Co2GeSi (P21), (001) surface, 13.7 Å film / PBE / E_vac − E_F: 4.5 eV
(10-10) anti-CdI2-type Ti2O surface, 7.7 Å film / PBEsol / E_vac − E_F: 3.7 eV
BiSbTe3, neutral Sb-on-Te antisite defect (next to 3 Bi and 3 Sb) in a sheet, 20-atom cell / PBE / E_vac − E_F: 4.9 eV
(100) ThCr2Si2-type Pd2BaAs2 surface (I4/mmm, #139), 4.5 Å film / PBEsol / E_vac − E_F: 3.5 eV
SnSeTe, I-for-Se substitution in a sheet, 14.3% I / PBE (remark: doubtful) / E_vac − E_F: 5.2 eV
Ta2C, thin film exposing the (10-10) face, about 11 Å thick, with W for the outermost Ta / PBEsol / E_vac − E_F: 4.1 eV
austenite (Fe), (001) facet, 5.2 Å film / PW91 (remark: not the ground state) / E_vac − E_F: 4.8 eV [experiment: Fe (γ, Fm-3m): work function = 4.68 eV (photoelectric)]
TiCuSb (P63/mmc), (11-20) surface, 9.0 Å film / PBE / E_vac − E_F: 4.2 eV
(111) fluorite-type Al2Pt surface, 6.8 Å film / PBE / E_vac − E_F: 4.2 eV
(101) NiCoSi4 surface (P4/mmm, #123), 6.2 Å film / PBE / E_vac − E_F: 4.9 eV
MoWSi4, thin film exposing the (100) face, about 8 Å thick ({001} on the underlying tetragonal axes) / AM05 / E_vac − E_F: 4.4 eV
(100) Au5Li2 surface (C2/m, #12), 9.4 Å film / PBE / E_vac − E_F: 4.2 eV
(110) B2 GaCo surface, 12.2 Å film / r2SCAN+rVV10 / E_vac − E_F: 5.0 eV
NbCrC (P4/nmm), (100) surface, 6.2 Å film / r2SCAN (remark: doubtful) / E_vac − E_F: 3.8 eV
(11-20) δ1-MoN surface, 8.6 Å film / PBEsol / E_vac − E_F: 4.2 eV [experiment: MoN (phase not stated): work function = 5.33 eV (capacitor top electrode material)]
LiSbSe2, Sn-for-Sb substitution in a sheet, under +1% of biaxial strain in its plane, 12.5% Sn / PBEsol (remark: doubtful) / E_vac − E_F: 4.8 eV
Li3In (I4/mmm), (100) surface, 6.3 Å film / r2SCAN / E_vac − E_F: 3.3 eV
Nb2AsP (Imm2), (010) surface, 5.2 Å film / PBE / E_vac − E_F: 4.4 eV
Co3Ru (P63/mmc), (0001) surface, 6.0 Å film / r2SCAN (remark: doubtful) / E_vac − E_F: 5.0 eV
TiNbGe2 (Cmmm), (010) surface, 4.7 Å film / PBEsol / E_vac − E_F: 3.9 eV
(010) TiSi surface (Cmmm, #65), 6.2 Å film / PBEsol / E_vac − E_F: 3.7 eV
SnO, F-for-O substitution in a sheet, 5.56% F / LDA (remark: doubtful) / E_vac − E_F: 3.0 eV
Sc3InN4 (R-3m), (11-20) surface, 4.9 Å film / PBE / E_vac − E_F: 4.0 eV
(0001) Mo2WNb2 surface (R-3m, #166), 9.2 Å film / PBEsol / E_vac − E_F: 4.0 eV